{"compound": "FeRh2Pt", "space_group": "P4/mmm, #123", "system": "neutral vacant Pt site, 32 atoms/cell", "method": "PBEsol+DMFT", "largest lasting magnetic moment of any d shell in the paramagnetic regime [Bohr magnetons]": 2.766, "maximum short-time (τ = 0) d-shell moment [Bohr magnetons]": 2.964}
{"compound": "Cu7BiO12", "space_group": "Im-3, #204", "system": "neutral Bi-on-Cu antisite (6-fold site), 40 atoms/cell", "method": "PBEsol+DMFT", "largest lasting magnetic moment of any d shell in the paramagnetic regime [Bohr magnetons]": 0.271, "maximum short-time (τ = 0) d-shell moment [Bohr magnetons]": 0.999}
{"compound": "Mn2CoGa", "space_group": "F-43m", "method": "PBEsol+DMFT", "largest lasting magnetic moment of any d shell in the paramagnetic regime [Bohr magnetons]": 3.252, "maximum short-time (τ = 0) d-shell moment [Bohr magnetons]": 3.483}
{"compound": "Heusler MnFe2Si", "system": "W atom occupying a Fe lattice site, sublattice concentration 1/16", "method": "PBEsol+DMFT", "largest lasting magnetic moment of any d shell in the paramagnetic regime [Bohr magnetons]": 2.656, "maximum short-time (τ = 0) d-shell moment [Bohr magnetons]": 3.005}
{"compound": "(010) Ta2NbAsP2 surface", "space_group": "Amm2, #38", "system": "10.0 Å slab", "method": "PBEsol+DMFT", "largest lasting magnetic moment of any d shell in the paramagnetic regime [Bohr magnetons]": 0.042, "maximum short-time (τ = 0) d-shell moment [Bohr magnetons]": 1.712, "ratio of the quasiparticle effective mass to the band mass": 1.020}
{"compound": "(11-20) Co4PtNi surface", "space_group": "P6/mmm, #191", "system": "4.0 Å slab", "method": "PBEsol+DMFT", "largest lasting magnetic moment of any d shell in the paramagnetic regime [Bohr magnetons]": 1.526, "maximum short-time (τ = 0) d-shell moment [Bohr magnetons]": 1.859, "ratio of the quasiparticle effective mass to the band mass": 4.254}
{"compound": "Zr2Ru3NiGe3", "space_group": "Amm2, #38", "method": "PBEsol+DMFT", "largest lasting magnetic moment of any d shell in the paramagnetic regime [Bohr magnetons]": 0.144, "maximum short-time (τ = 0) d-shell moment [Bohr magnetons]": 1.489, "ratio of the quasiparticle effective mass to the band mass": 1.189}
{"compound": "CaFe2Si2", "space_group": "I4/mmm, #139", "method": "PBEsol+DMFT", "largest lasting magnetic moment of any d shell in the paramagnetic regime [Bohr magnetons]": 1.156, "maximum short-time (τ = 0) d-shell moment [Bohr magnetons]": 2.014}
{"compound": "(001) VSn surface", "space_group": "I4/mmm, #139", "system": "7.4 Å slab", "method": "PBEsol+DMFT", "largest lasting magnetic moment of any d shell in the paramagnetic regime [Bohr magnetons]": 0.286, "maximum short-time (τ = 0) d-shell moment [Bohr magnetons]": 1.934, "ratio of the quasiparticle effective mass to the band mass": 1.275}
{"compound": "(001) LiFeSi2O6 pyroxene surface", "space_group": "C2/c, #15", "system": "9.9 Å slab", "method": "PBEsol+DMFT", "remark": "not the ground state", "largest lasting magnetic moment of any d shell in the paramagnetic regime [Bohr magnetons]": 4.745, "maximum short-time (τ = 0) d-shell moment [Bohr magnetons]": 4.768}
{"compound": "Ti2CrMoC4", "space_group": "P-1", "system": "neutral Ti-on-Cr antisite, 32-atom cell", "method": "PBEsol+DMFT", "largest lasting magnetic moment of any d shell in the paramagnetic regime [Bohr magnetons]": 0.920, "maximum short-time (τ = 0) d-shell moment [Bohr magnetons]": 2.104}
{"compound": "VZnGa2", "system": "(100) slab, roughly 9 Å in thickness, outermost V sites occupied by Ti", "method": "PBEsol+DMFT", "largest lasting magnetic moment of any d shell in the paramagnetic regime [Bohr magnetons]": 0.925, "maximum short-time (τ = 0) d-shell moment [Bohr magnetons]": 2.144, "ratio of the quasiparticle effective mass to the band mass": 1.520}
{"compound": "(001) ZrNbSn surface", "space_group": "I4/mmm, #139", "system": "15.4 Å slab", "method": "PBEsol+DMFT", "largest lasting magnetic moment of any d shell in the paramagnetic regime [Bohr magnetons]": 0.053, "maximum short-time (τ = 0) d-shell moment [Bohr magnetons]": 1.716, "ratio of the quasiparticle effective mass to the band mass": 1.036}
{"compound": "Ta3Mo2Fe", "space_group": "P4/mmm, #123", "method": "PBEsol+DMFT", "largest lasting magnetic moment of any d shell in the paramagnetic regime [Bohr magnetons]": 0.496, "maximum short-time (τ = 0) d-shell moment [Bohr magnetons]": 1.808, "ratio of the quasiparticle effective mass to the band mass": 1.339}
{"compound": "(001) CrSbSe surface", "space_group": "P2_13, #198", "system": "6.3 Å slab", "method": "PBEsol+DMFT", "largest lasting magnetic moment of any d shell in the paramagnetic regime [Bohr magnetons]": 3.650, "maximum short-time (τ = 0) d-shell moment [Bohr magnetons]": 3.848}
{"compound": "RbCrC2O6", "space_group": "R-3, #148", "method": "PBEsol+DMFT", "largest lasting magnetic moment of any d shell in the paramagnetic regime [Bohr magnetons]": 2.954, "maximum short-time (τ = 0) d-shell moment [Bohr magnetons]": 3.091}
{"compound": "CrN2", "space_group": "P6_3/mmc, #194", "system": "neutral vacant Cr site, 54 atoms/cell", "method": "PBEsol+DMFT", "largest lasting magnetic moment of any d shell in the paramagnetic regime [Bohr magnetons]": 0.121, "maximum short-time (τ = 0) d-shell moment [Bohr magnetons]": 1.849}
{"compound": "Y3MnAlPS6", "space_group": "P1", "system": "far pair", "method": "PBEsol+DMFT", "remark": "not the ground state", "largest lasting magnetic moment of any d shell in the paramagnetic regime [Bohr magnetons]": 4.062, "maximum short-time (τ = 0) d-shell moment [Bohr magnetons]": 4.174}
{"compound": "IrRh3Co4Al8", "space_group": "P4/mmm, #123", "method": "PBEsol+DMFT", "largest lasting magnetic moment of any d shell in the paramagnetic regime [Bohr magnetons]": 0.242, "maximum short-time (τ = 0) d-shell moment [Bohr magnetons]": 1.360, "ratio of the quasiparticle effective mass to the band mass": 1.405}
{"compound": "FeAlO4", "space_group": "I4_1md, #109", "system": "neutral vacant Al site, 36 atoms/cell", "method": "PBEsol+DMFT", "remark": "not the ground state", "largest lasting magnetic moment of any d shell in the paramagnetic regime [Bohr magnetons]": 2.811, "maximum short-time (τ = 0) d-shell moment [Bohr magnetons]": 3.086}
{"compound": "Fe2Al", "system": "(0001) slab, approx. thickness: 10 Å, orientation: {111} (parent cubic basis)", "method": "PBEsol+DMFT", "largest lasting magnetic moment of any d shell in the paramagnetic regime [Bohr magnetons]": 2.302, "maximum short-time (τ = 0) d-shell moment [Bohr magnetons]": 2.537}
{"compound": "Rb4CuSi2O7", "space_group": "P-1", "system": "neutral O vacancy (site 3 of 4), 28-atom cell", "method": "PBEsol+DMFT", "largest lasting magnetic moment of any d shell in the paramagnetic regime [Bohr magnetons]": 0.843, "maximum short-time (τ = 0) d-shell moment [Bohr magnetons]": 0.938}
{"compound": "Ca4FeO5", "space_group": "I4/m", "system": "(100) surface, 11.0 Å film", "method": "PBEsol+DMFT", "largest lasting magnetic moment of any d shell in the paramagnetic regime [Bohr magnetons]": 3.866, "maximum short-time (τ = 0) d-shell moment [Bohr magnetons]": 3.885}
{"compound": "Ti2TaP", "space_group": "Cmcm, #63", "method": "PBEsol+DMFT", "largest lasting magnetic moment of any d shell in the paramagnetic regime [Bohr magnetons]": 0.121, "maximum short-time (τ = 0) d-shell moment [Bohr magnetons]": 1.625, "ratio of the quasiparticle effective mass to the band mass": 1.131}
{"compound": "PtCo2Rh3Al6", "space_group": "Cmmm, #65", "method": "PBEsol+DMFT", "largest lasting magnetic moment of any d shell in the paramagnetic regime [Bohr magnetons]": 0.339, "maximum short-time (τ = 0) d-shell moment [Bohr magnetons]": 1.354, "ratio of the quasiparticle effective mass to the band mass": 1.429}
{"compound": "Co5Se8", "space_group": "I-4m2, #119", "method": "PBEsol+DMFT", "largest lasting magnetic moment of any d shell in the paramagnetic regime [Bohr magnetons]": 0.546, "maximum short-time (τ = 0) d-shell moment [Bohr magnetons]": 1.592}
{"compound": "Cr2TiNbN4", "space_group": "P1, #1", "method": "PBEsol+DMFT", "largest lasting magnetic moment of any d shell in the paramagnetic regime [Bohr magnetons]": 2.620, "maximum short-time (τ = 0) d-shell moment [Bohr magnetons]": 2.898}
{"compound": "alpha-Mg2C3", "system": "Fe atom occupying a Mg lattice site, sublattice concentration 1/16", "method": "PBEsol+DMFT", "largest lasting magnetic moment of any d shell in the paramagnetic regime [Bohr magnetons]": 3.711, "maximum short-time (τ = 0) d-shell moment [Bohr magnetons]": 3.771}
{"compound": "CoNiZn2", "space_group": "Fm-3m, #225", "method": "PBEsol+DMFT", "largest lasting magnetic moment of any d shell in the paramagnetic regime [Bohr magnetons]": 0.281, "maximum short-time (τ = 0) d-shell moment [Bohr magnetons]": 1.344, "ratio of the quasiparticle effective mass to the band mass": 1.634}
{"compound": "Fe2CoCuN", "space_group": "P4/mmm", "method": "PBEsol+DMFT", "largest lasting magnetic moment of any d shell in the paramagnetic regime [Bohr magnetons]": 1.621, "maximum short-time (τ = 0) d-shell moment [Bohr magnetons]": 2.252}
{"compound": "(100) Ti6IrCo surface", "space_group": "I4/mmm, #139", "system": "4.3 Å slab", "method": "PBEsol+DMFT", "largest lasting magnetic moment of any d shell in the paramagnetic regime [Bohr magnetons]": 0.186, "maximum short-time (τ = 0) d-shell moment [Bohr magnetons]": 1.707, "ratio of the quasiparticle effective mass to the band mass": 1.209}
{"compound": "Rb3FeO3", "space_group": "C2/m, #12", "system": "Ni atom occupying a Fe lattice site, sublattice concentration 1/4", "method": "PBEsol+DMFT", "largest lasting magnetic moment of any d shell in the paramagnetic regime [Bohr magnetons]": 4.636, "maximum short-time (τ = 0) d-shell moment [Bohr magnetons]": 4.670}